(110)-oriented Mo with a (2×1) superstructure of O in threefold hollows (one O per two surface Mo atoms), reaction Hf(NMe2)4 → C8H23HfN4* + H* (by C-H scission, on the surface's metal atoms; Hf(NMe2)4 = tetrakis(dimethylamido)hafnium) at a full inhibitor layer of butanethiol (bound by BuSH → C4H9S* + ½ H2; 5.0 per nm²), surface cell area 1.82 nm² by r2SCAN+rVV10 (remark: an unconfirmed saddle; its electronic state is in doubt) -> qB(reacting Mo, TS) from Bader charge analysis 1.26 e, qB(reacting C, TS) from Bader charge analysis 0.54 e, qB(reacting H, TS) from Bader charge analysis -0.35 e